First-principles data

According to HSE06, a neutral indium self-interstitial in In₄Rh₃ (R-3m, no. 166) (Rh-rich case, periodic cell with 28 atoms) (remark: doubtful: it includes the strain energy of another functional's geometry) has a formation energy of 1.6 eV.

According to r2SCAN+SOC, the neutral krypton interstitial in AgBaBi (P-6m2, no. 187) (24-atom supercell, referenced to the pure elements) (remark: doubtful: it includes the strain energy of another functional's geometry) has a formation energy of 2.3 eV.

At the SG4 level, a neutral vacancy on the copper sublattice (next to 9 Cu and 3 Ge) in Cu₅Ge (R32, no. 155) (Cu-rich case, periodic cell with 24 atoms) (remark: doubtful: it includes the strain energy of another functional's geometry) shows a formation energy of 0.8 eV.

At the PBEsol level, a neutral Zn vacancy (site 4 of 8) in Zn8S3Se3Te2 (P3m1) (48-atom cell, from the pure elements) shows a formation energy of 2.8 eV.

According to LDA, a neutral In vacancy (next to 2 In and 4 Sb) in In6AsSb5 (P4mm) (24-atom cell, from the pure elements) (remark: doubtful: it includes the strain energy of another functional's geometry) has a formation energy of 0.4 eV.

According to GAM, the neutral carbon interstitial in Mg₅Rh₆Sn (C2/m, no. 12) (36-atom supercell, referenced to the pure elements) (remark: doubtful: it includes the strain energy of another functional's geometry) has a formation energy of 3.0 eV.

At the r²SCAN level, the neutral oxygen interstitial in PSc₃Te (P-1, no. 2) (30-atom supercell, referenced to the pure elements) shows a formation energy of -5.6 eV.

At the r²SCAN level, the neutral copper interstitial in Al₃Ga₄Sb₇ (R3, no. 146) (28-atom supercell, referenced to the pure elements) shows a formation energy of 1.9 eV.

At the r²SCAN level, the neutral hydrogen interstitial in hexagonal Laves phase Be₂W (Be-rich case, periodic cell with 36 atoms) shows a formation energy of 0.6 eV.

According to r²SCAN, a neutral Ag-on-Pd antisite (site 1 of 3) in Pd3AgSe6 (R3) (40-atom cell, from the pure elements) has a formation energy of 1.1 eV.

According to PET-OMat-S+D3(BJ) (machine-learned potential), the neutral hydrogen interstitial in Cd₄GeO₈Sn (C2/m, no. 12) (28-atom supercell, referenced to the pure elements) has a formation energy of 0.0 eV.

At the PET-OMat-S (machine-learned potential) level, a neutral vacancy on the ruthenium sublattice (next to 8 Al) in Al₂CoRu (Pmm2, no. 25) (24-atom supercell, referenced to the pure elements) shows a formation energy of 1.4 eV.

At the LDA level, a neutral Ni interstitial in Ca2Pd3NiAs4 (P-4m2) (30-atom cell, from the pure elements) (remark: doubtful: it includes the strain energy of another functional's geometry) shows a formation energy of 0.7 eV.

At the r2SCAN+rVV10 level, a neutral bromine self-interstitial in BrClRbTl (P4/mmm, no. 123) (32-atom supercell, referenced to the pure elements) shows a formation energy of 0.2 eV.

At the PBEsol level, a neutral vacancy on the copper sublattice in Cs₂CuK₂RbSb₂ (R-3m, no. 166) (32-atom supercell, referenced to the pure elements) shows a formation energy of 0.6 eV.

At the HSE06 level, a neutral Ba vacancy (site 2 of 3) in Ba3LaTi4O12 (P4/mmm) (40-atom cell, from the pure elements) (remark: doubtful: it includes the strain energy of another functional's geometry) shows a formation energy of 3.1 eV.

According to r2SCAN+D3(BJ)-ATM, a neutral vacancy on the rhodium sublattice in Ge₂PdRhSr (P4/nmm, no. 129) (30-atom supercell, referenced to the pure elements) has a formation energy of 2.2 eV.

According to SevenNet-0 (machine-learned potential), a neutral nickel self-interstitial in BiIn₂NiPd (P3m1, no. 156) (30-atom supercell, referenced to the pure elements) has a formation energy of 0.4 eV.

At the r²SCAN level, a neutral vacancy on the niobium sublattice in CNNbZr (P3m1, no. 156) (36-atom supercell, referenced to the pure elements) shows a formation energy of 5.6 eV.

At the PBEsol level, a neutral vacancy on the silicon sublattice (14-fold site) in NbSi₆Ti₂ (C222, no. 21) (36-atom supercell, referenced to the pure elements) shows a formation energy of 3.2 eV.

According to PBEsol, a neutral vacancy on the platinum sublattice in PtSi₃Y₂ (Fmmm, no. 69) (24-atom supercell, referenced to the pure elements) has a formation energy of 3.0 eV.

According to r²SCAN, a neutral vacancy on the gallium sublattice (site 2 of 2) in As₂Ga₃InN₂ (Cmm2, no. 35) (32-atom supercell, referenced to the pure elements) has a formation energy of 1.0 eV.

At the PET-OMAD-S (machine-learned potential) level, a neutral vacancy on the tin sublattice (next to 2 Ge and 2 Si) in Ge₃Si₅Sn₂ (Imm2, no. 44) (30-atom supercell, referenced to the pure elements) shows a formation energy of 2.1 eV.

According to SevenNet-0 (machine-learned potential), a neutral vacancy on the selenium sublattice (site 1 of 6) in Hf₃Se₆Te₄Zr₂ (P3m1, no. 156) (45-atom supercell, referenced to the pure elements) (remark: doubtful: it includes the strain energy of another functional's geometry) has a formation energy of 2.8 eV.